crystal & space group & theory & result \\
\hline
Mg7FeSi4O16 & P-1 & r2SCAN+U & elastic constant (C45) -0.5 GPa; elastic constant (C46) -0.1 GPa; elastic constant (C56) -2.5 GPa \\
yttrium silver gallium sulfide YAg$_2$GaS$_4$ & P1, #1 & r²SCAN & elastic constant (C45) 2.9 GPa; elastic constant (C46) 0.4 GPa; elastic constant (C56) -0.5 GPa \\
yttrium silver gallium germanide Y$_3$AgGa$_3$Ge$_2$ & P$\bar{6}$2m, #189 & r²SCAN & elastic constant (C11) 110 GPa; elastic constant (C12) 65.9 GPa; elastic constant (C13) 58.3 GPa; elastic constant (C33) 156 GPa; elastic constant (C44) 54.5 GPa \\
tin telluride SnTe$_5$ & P2/m, #10 & r2SCAN+rVV10 & elastic constant (C46) -12.5 GPa \\
intermetallic BaAg$_3$ & R$\bar{3}$m, #166 & r²SCAN & elastic constant (C11) 85.4 GPa; elastic constant (C12) 40.5 GPa; elastic constant (C13) 21.3 GPa; elastic constant (C33) 57.7 GPa; elastic constant (C44) 13.7 GPa; elastic constant (C14) 7.4 GPa \\
palladium indium gallium oxide PdIn$_6$Ga$_2$O$_8$ & Fm$\bar{3}$m, #225 & r²SCAN & elastic constant (C11) 255 GPa; elastic constant (C12) 80.5 GPa; elastic constant (C44) 44.3 GPa \\
B19 MgCd & - & r²SCAN & elastic constant (C44) 24.2 GPa; elastic constant (C55) 29.7 GPa; elastic constant (C66) 31.1 GPa \\
wadsleyite-type Mn$_2$GeO$_4$ & - & r2SCAN+U & elastic constant (C44) 58.2 GPa; elastic constant (C55) 63.1 GPa; elastic constant (C66) 55.7 GPa \\
intermetallic Pt$_4$Ag$_5$ & Cm, #8 & r²SCAN & elastic constant (C44) 54.6 GPa; elastic constant (C55) 42.8 GPa; elastic constant (C66) 35.7 GPa; elastic constant (C15) 13.2 GPa; elastic constant (C25) 13.3 GPa; elastic constant (C35) -17.3 GPa \\
RhIrO4 & Cmmm & r²SCAN & elastic constant (C11) 537 GPa; elastic constant (C12) 67.8 GPa; elastic constant (C13) 194 GPa; elastic constant (C22) 483 GPa; elastic constant (C23) 196 GPa; elastic constant (C33) 603 GPa \\
B2 O6 Sr1 Y1 & R$\bar{3}$, #148 & r²SCAN & elastic constant (C11) 168 GPa; elastic constant (C12) 74.1 GPa; elastic constant (C13) 69.5 GPa; elastic constant (C33) 94.5 GPa; elastic constant (C44) 35.7 GPa; elastic constant (C14) 18.2 GPa \\
C$_{28}$H$_{30}$MnN$_6$O$_8$S$_2$ & P$\bar{1}$, #2 & r2SCAN+rVV10 & elastic constant (C44) 8.6 GPa; elastic constant (C55) 5.1 GPa; elastic constant (C66) 1.8 GPa; elastic constant (C14) -1.7 GPa; elastic constant (C15) 0.8 GPa; elastic constant (C16) -1.2 GPa \\
Ge3 Na2 P3 & C2/m, #12 & r²SCAN & elastic constant (C44) 18.5 GPa; elastic constant (C55) 21.4 GPa; elastic constant (C66) 21.0 GPa; elastic constant (C15) 2.7 GPa; elastic constant (C25) 6.7 GPa; elastic constant (C35) 10.9 GPa \\
C$_7$H$_6$CoN$_4$ & C2/c, #15 & r2SCAN+rVV10 & elastic constant (C11) 52.5 GPa; elastic constant (C12) 24.8 GPa; elastic constant (C13) 19.6 GPa; elastic constant (C22) 21.9 GPa; elastic constant (C23) 12.9 GPa; elastic constant (C33) 21.8 GPa \\
intermetallic Ba$_6$Sr$_5$Ca & Immm, #71 & r²SCAN & elastic constant (C11) 20.0 GPa; elastic constant (C12) 8.4 GPa; elastic constant (C13) 2.5 GPa; elastic constant (C22) 14.7 GPa; elastic constant (C23) 8.4 GPa; elastic constant (C33) 20.3 GPa \\
Al4 O9 Sb2 & Pbam, #55 & r²SCAN & elastic constant (C44) 95.8 GPa; elastic constant (C55) 72.2 GPa; elastic constant (C66) 103 GPa \\
intermetallic Pd$_3$Zn$_4$ & R$\bar{3}$m, #166 & r²SCAN & elastic constant (C11) 188 GPa; elastic constant (C12) 114 GPa; elastic constant (C13) 94.4 GPa; elastic constant (C33) 171 GPa; elastic constant (C44) 8.9 GPa; elastic constant (C14) -3.4 GPa \\
Ba2 H2 O34 Pd1 S10 & P$\bar{1}$, #2 & r²SCAN & elastic constant (C45) 0.5 GPa; elastic constant (C46) 0.8 GPa; elastic constant (C56) 2.8 GPa \\
C$_{10}$H$_{15}$Br$_2$N$_3$Zn & P$\bar{1}$, #2 & r2SCAN+rVV10 & elastic constant (C44) 3.1 GPa; elastic constant (C55) 4.0 GPa; elastic constant (C66) 2.9 GPa; elastic constant (C14) -0.5 GPa; elastic constant (C15) -0.4 GPa; elastic constant (C16) 0.1 GPa \\
BiScO3 & R3m & r²SCAN & elastic constant (C11) 187 GPa; elastic constant (C12) 82.7 GPa; elastic constant (C13) 41.6 GPa; elastic constant (C33) 133 GPa; elastic constant (C44) 28.4 GPa; elastic constant (C14) -6.8 GPa \\
silver bismuth oxide Ag$_2$BiO$_3$ & Pnn2, #34 & r²SCAN & elastic constant (C11) 136 GPa; elastic constant (C12) 105 GPa; elastic constant (C13) 85.8 GPa; elastic constant (C22) 179 GPa; elastic constant (C23) 98.2 GPa; elastic constant (C33) 116 GPa \\
C$_2$H$_4$O$_6$P$_2$Sn$_2$ & P2$_1$/c, #14 & r2SCAN+rVV10 & elastic constant (C44) 19.0 GPa; elastic constant (C55) 27.0 GPa; elastic constant (C66) 29.3 GPa; elastic constant (C15) 10.6 GPa; elastic constant (C25) 7.5 GPa; elastic constant (C35) 11.3 GPa \\
Al2 B2 Ba1 O7 & R32, #155 & r²SCAN & elastic constant (C11) 186 GPa; elastic constant (C12) 57.1 GPa; elastic constant (C13) 68.6 GPa; elastic constant (C33) 118 GPa; elastic constant (C44) 12.4 GPa; elastic constant (C14) 6.6 GPa \\
C$_{10}$H$_8$N$_2$S & P$\bar{1}$, #2 & r2SCAN+rVV10 & elastic constant (C24) -1.9 GPa; elastic constant (C25) -1.8 GPa; elastic constant (C26) 1.1 GPa; elastic constant (C34) -2.6 GPa; elastic constant (C35) 3.1 GPa; elastic constant (C36) 0.4 GPa \\